Crystal  Symmetry  Case  Theory  Remark  Result
titanium vanadium selenide TiV₂Se₄  C2/m, no. 12  T/K = 300  r²SCAN  -  50% thermal conductivity accumulation frequency 61 cm⁻¹; 90% thermal conductivity accumulation frequency 135 cm⁻¹
magnesium cadmium sulfide MgCd₄S₅  R3m, no. 160  -  HSE06  -  high-frequency dielectric constant ε_∞ 4.84; index of refraction (n) 2.20; birefringence magnitude 0.009; normal-incidence reflectivity from ε_∞ 0.141; electronic polarizability volume 32.9 Å³ per formula unit
langasite-type La₃Zn₃Ge₂SbO₁₄  -  free holes  HSE06 + spin-orbit coupling  The holes are so heavy that they may hop rather than move in bands, which the calculation assumes  Seebeck coefficient α for a doping density of 1e+18/cm³ at 600 K 820 μV K⁻¹; Seebeck coefficient α for a doping density of 1e+19/cm³ at 600 K 622 μV K⁻¹; Seebeck coefficient α for a doping density of 1e+20/cm³ at 600 K 423 μV K⁻¹; Seebeck coefficient α for a doping density of 1e+21/cm³ at 600 K 223 μV K⁻¹
Aurivillius-phase Bi₂W₂O₉  Pbcn, no. 60  -  r²SCAN  -  average on-site IFC (Bi) 185 N/m; average on-site IFC (W) 752 N/m; average on-site IFC (O) 234 N/m
zinc(II) sulfide (ZnS)  P3m1, no. 156  T/K = 600  r²SCAN  -  third-order anharmonic force in classically sampled thermal configurations as a percent of the harmonic force 29; 4ph percentage of the scattering rate of heat-carrying modes 30; coherence contribution to lattice thermal conductivity in percent 4
Rb₆OBr₄  R3̄c, no. 167  T/K = 300  r2SCAN+rVV10  -  50% thermal conductivity accumulation frequency 24 cm⁻¹; 90% thermal conductivity accumulation frequency 78 cm⁻¹
CsBa2SnS4Cl  I4/mcm  at 300 K  r2SCAN+rVV10  -  wavenumber below which modes carry 50% of the heat in a polycrystal with 100 nm grains 41 cm⁻¹; wavenumber below which modes carry 90% of the heat in a polycrystal with 100 nm grains 113 cm⁻¹
yttrium orthoscandate (YScO₃)  P6₃/mmc, no. 194  -  HSE06  -  high-frequency dielectric constant ε_∞ 3.70; index of refraction (n) 1.92; birefringence magnitude 0.006; normal-incidence reflectivity from ε_∞ 0.100; electronic polarizability volume 7.64 Å³ per formula unit
MoPt2-type VNi₂  -  T/K = 300  r²SCAN  -  third-order anharmonic force in classically sampled thermal configurations as a percent of the harmonic force 14; 4ph percentage of the scattering rate of heat-carrying modes 10; coherence contribution to lattice thermal conductivity in percent 0.00
Ti3AlC  Pm-3m  -  r²SCAN  -  shortest Ti–C distance 2.08 Å; shortest Ti–Al distance 2.95 Å
CaMg5As4  P-3m1  at 600 K  r²SCAN  -  third-order anharmonic force in classically sampled thermal configurations as a percent of the harmonic force 28; 4ph percentage of the scattering rate of heat-carrying modes 24; coherence contribution to lattice thermal conductivity in percent 24
NaAl(CO3)(OH)2  Imma  electrons  HSE06 + spin-orbit coupling  -  maximum PF/τ at 300 K 3.8 ×10¹⁰ W/(m K² s); maximum PF/τ at 600 K 11 ×10¹⁰ W/(m K² s); maximum PF/τ at 900 K 20 ×10¹⁰ W/(m K² s)